Simulation summary

* isolated In adatom on single-layer MoTe₂, unreacted with the surface: rev-vdW-DF2 (remark: the same calculation in r2SCAN+rVV10 missed its lab check) binding energy against the free atom (positive if bound) 1.18 eV
* Fe_1 on clean TaC(100), unreacted with the surface: RPBE (remark: the same calculation in r2SCAN+rVV10 missed its lab check) binding energy against the free atom (positive if bound) 2.61 eV